Simulation summary

pristine p(2×2)-reconstructed Si(100) with buckled dimers, Si atom (in C4H12NSi; bonded to 2 H and N, and to Si of the surface) of reacted SiH2(NEt2)2 (split into C4H12NSi (on Si) and C4H10N (on Si)), θ = 0.42 nm⁻² by r2SCAN on r2SCAN+rVV10 geometries (remark: other products may be lower) → ground-state q$_{Bader}$(Si) 1.74 e, atoms-in-molecules (AIM) charge on Si with the core vacancy present and its charge counted 1.05 e, adsorbate Bader electron gain in the core-hole state (overstates charge transfer) 0.70
amorphous In-Zn oxide (In:Zn = 2:1), O atom (bonded to 4 In; 3.19 Å from the defect) at an O vacancy with one H 3.1 Å away (charge -1; as H on metal; the missing O was bonded to 3 In; the metals nearest to the vacant site are In at 1.5 Å, In at 2.1 Å, In at 2.4 Å, Zn at 2.4 Å and In at 3.6 Å) by HSE06 on r2SCAN geometries (remark: such values missed their lab check; a learned potential made the glass; it may ionize in a larger cell; metals trap two of the electrons, and in HSE06 such forms are almost never as stable as charge +1; includes a lasting rearrangement of the glass) → ¹⁷O quadrupole coupling C_Q (eQV_zz/h) -1.84 MHz
second saddle point on the path by which H$_{3}$PO$_{4}$ and H$_{3}$O⁺ together cleave the Si–N bond of the SiCN model compound Si(CH$_{3}$)(OH)$_{2}$-NHSiH$_{3}$ in water, 3 further explicit waters, etchant at 1 mol/L, its parts already together, associative path; at this point: Si-N breaks by ωB97M-V/SMD//B3LYP-D4 → Wiberg index of the scissile Si–N bond to the leaving group 0.13, central Si atomic charge (IAO) 1.80 e, IAO charge on the leaving N -1.00 e
WOF$_{4}$ on Si-terminated tetragonal WSi$_{2}$(112) with 18.5 preadsorbed W atoms per nm², periodic surface cell of 1.24 square nanometres by optB88-vdW//rev-vdW-DF2 (remark: the same calculation in rev-vdW-DF2 missed its lab check on clean surfaces; an adsorbed state may be short-lived; it may split as it lands; the layer is metastable) → E$_{ads}$ (negative if bound) -5.48 eV
diamond (C), Mg interstitial, defect charge -2, carrier-phonon scattering not included by r2SCAN + T-matrix and Boltzmann transport (remark: this method missed its lab check on dopants that give free carriers; rough, as it's largely extrapolated to long waves) → phononic thermal conductivity at 300 K with 1 × 10²¹ defects per cubic centimetre 156 W/m-K
H interstitial in amorphous In-Ga-O (In:Ga = 3:1), 180-atom model no. 8 by HSE06 (relaxed in HSE06) + transition-state theory with r2SCAN prefactors (remark: a learned potential made the glass; the activation energy is too high, to judge by measurements) → log10(D [cm²/s]) (q = +1, T = 100 °C) -20.3, log10(D [cm²/s]) (q = +1, T = 200 °C) -16.4, log10(D [cm²/s]) (q = +1, T = 300 °C) -13.8, log10(D [cm²/s]) (q = +1, T = 400 °C) -12.0
Ti monomer on V(110) by transition-state theory on PBEsol (remark: the same calculation in r2SCAN+rVV10 missed its lab check on barriers) → adatom hop rate per path along the second-easiest diffusion direction at 25 °C 1.4e+10 s⁻¹, adatom hop rate per path along the second-easiest diffusion direction at 100 °C 4.2e+10 s⁻¹, adatom hop rate per path along the second-easiest diffusion direction at 250 °C 1.5e+11 s⁻¹
clean β-Ga$_{2}$O$_{3}$(010) slab, ordered monolayer of the carboxylic acid C11H5F17O2 (R-COOH → RCOO* + H*, R = 1H,1H,2H,2H-perfluorodecyl, H* on a surface anion), 1.46 molecules per square nanometre, with 1 in the computational cell by optB88-vdW on rev-vdW-DF2 geometries (remark: this kind of calculation missed its lab check; such changes were mostly too negative) → work function change upon coating (vacuum level shift, no band bending) -0.68 eV
baddeleyite-type HfO$_{2}$, defect pair of the Li interstitial and a Sr substitutional on Hf, spin state with total moment 1 μB for defect charge 0 and 0 μB for defect charge -1, metastable form of the defect at charge -1 by HSE06 (remark: one charge is never the lowest (negative U); such energies were too low in their lab check) → vertical transition energy for radiative electron capture, initial charge state 0 3.08 eV
aluminum replacing one tantalum atom 3.3 Å below the nitrogen-terminated (10$\bar{1}$1) face of ε-phase TaN by RPBE on rescaled rev-vdW-DF2 geometries (remark: the same calculation in rev-vdW-DF2 missed its lab check on pure metals) → substitution energy E$_{sub}$ (Al on the Ta site, elemental solid reference states) 1.61 eV
intergranular diffusion of Si in fcc Rh along the (321)[$\bar{1}$11] symmetric tilt CSL boundary (Σ7) by PBEsol (remark: the same calculation in r2SCAN missed its lab check; may depend on the cell's width) → E$_{m}$(Si_i) along [$\bar{1}$11], interstitial or interstitialcy 2.18 eV
amorphous phase of In-Ga-Zn-O with 5:1:6 cation stoichiometry, O atom (neighbours Ga at 1.89 Å (which has 4 O), Zn at 1.96 Å (4 O), In at 2.24 Å (5 O), Zn at 2.27 Å (5 O)), defect-free, melt-quenched sample 6, broadened by 1 eV, energy scale aligned to the experimental peak of ZnO by r2SCAN with half a core hole (remark: such values missed their lab check; a learned potential made the glass) → oxygen K-edge XAS onset (0.25 Mb cross-section threshold) 532.21 eV, O K-edge XAS centroid (528–548 eV) 538.61 eV, O K-edge NEXAFS peak position (1st of 3) 535.0 eV, position of the 2nd of 3 oxygen K-edge absorption peaks 539.3 eV, O K-edge absorption peak energy (3rd of 3 peaks) 546.8 eV